Q: What does r2SCAN give for Pb3SnMgTe5 (lead tin magnesium telluride) in #160 (-3% strain applied along the [11-20] axis)?
A: The lattice constant a is 4.554 Å, the lattice constant c is 56.39 Å, the density is 7.087 g/cm³, the mean distance to the nearest neighbour is 3.070 Å, the shortest distance from Mg to its first shell of neighbours is 2.902 Å and the longest distance from Mg to its first shell of neighbours is 3.739 Å.

Q: What does r2SCAN+rVV10 give for Ge4Sb2S7 in R-3m (-2% uniaxial strain along [1-100])?
A: The lattice constant a is 3.781 Å, the lattice constant c is 65.63 Å, the density is 4.595 g/cm³, the mean distance to the nearest neighbour is 2.643 Å, the shortest distance from Ge to its first shell of neighbours is 2.644 Å and the longest distance from Ge to its first shell of neighbours is 2.706 Å.